Calculated properties

Compound & Symmetry & Case & Theory & Result \\
\hline
2H-WSe₂ & P6₃/mmc & neutral Se-on-W antisite defect (SeW), 24-atom cell, W-rich & PBE+D3(BJ) & formation energy 5.64 eV \\
YScNb₂O₈ & P2 & - & PBEsol & lattice constant a 5.007 Å; lattice constant b 5.401 Å; lattice constant c 5.154 Å; density 5.356 g/cm³; mean distance to the nearest neighbour 1.951 Å; β of the conventional cell 95.19 ° \\